Computed values

crystal & symmetry & method & remark & static dielectric constant \\
\hline
Al$_6$As$_5$Sb & P$\bar{4}$m2 & PBEsol & doubtful & 12.0 \\